Computed values

Pd3Nb2 (space group Immm, No. 71), ε_[010] = -3%, uniaxial by DFT-HSE06 -> computed energy band gap 0.0 eV
GaIrSr2 (space group R3m, No. 160) by DFT-HSE06 -> computed energy band gap 0.0 eV